First-principles data

| Compound | Symmetry | Theory | Magnetic moment per atom [μB per atom] |
|---|---|---|---|
| NiBr2 | R-3m | PBE+D3(BJ) | 0.67 |
| RbMnCrF₆ | Imma | r²SCAN | 0.89 |